surface reaction HCOOH(ads) → HCOO(ads) + H(ads) on Mo(110) precovered with 2.3 ethylcyclopentadienyl groups per nm², 1.75 nm² cell / harmonic transition-state theory on r2SCAN+rVV10//rev-vdW-DF2 (remark: the same calculation in rev-vdW-DF2 missed its lab check on clean surfaces' barriers; any barrier to entering the layer is left out) / log10 of the reaction probability per collision from the gas (300 °C, if the layer doesn't block it) 0.0